* In2AuPd(110) slab [Fm-3m]: the study of adsorption in BEEF-vdW (on RPBE's structures) BEEF-vdW ensemble spread in ΔE_ads(COOH) 0.39 eV